DFT results

ordered Ta₀.₅Nb₀.₅Pt₂Al₃ in I4/mmm
functional: optPBE-vdW
formation energy: -0.72 eV atom⁻¹

Sr₂AsCl in R-3m
functional: BEEF-vdW
formation energy: -1.78 eV atom⁻¹

PdScP in P-62m
functional: PBEsol
formation energy: -1.32 eV atom⁻¹

YLiTe₂ in P-3m1
functional: r2SCAN
formation energy: -1.56 eV atom⁻¹

TiZrHfS₆ in P312
functional: r²SCAN+D3(BJ)
formation energy: -1.77 eV atom⁻¹

ZrHgCu₂Se₂Te₂ in Fmm2
functional: r2SCAN
formation energy: -0.49 eV atom⁻¹

Li₂CsF₃ in Immm
functional: PET-MAD-S 1.6 (machine-learned potential)
formation energy: -3.04 eV atom⁻¹

SnC₅Si₂ in I-4
functional: PBEsol
formation energy: 0.48 eV atom⁻¹

ordered In₀.₆Al₀.₄P₀.₄Sb₀.₆ in R3m
functional: MACE-MPA-0 (machine-learned potential)
formation energy: -0.14 eV atom⁻¹

Al₇Ti in P2/m
functional: PET-OMAD-S (machine-learned potential)
formation energy: -0.13 eV atom⁻¹

SnSb₂O₆ in C2/c
functional: HSE06
formation energy: -1.28 eV atom⁻¹

Sc₃AlO₆ in R3
functional: LDA
remark: doubtful: it includes the strain energy of another functional's geometry
formation energy: -3.74 eV atom⁻¹

Ti₃ScSb₂P₂ in P3m1
functional: MS-B86bl
formation energy: -0.99 eV atom⁻¹

Li6PO5F in F-43m
functional: r2SCAN
formation energy: -2.42 eV atom⁻¹

PdPt in P-6m2
functional: RPA@r²SCAN
formation energy: -0.01 eV atom⁻¹

RbGeH3 in R3m
functional: PET-OMAD-S (machine-learned potential)
formation energy: -0.14 eV atom⁻¹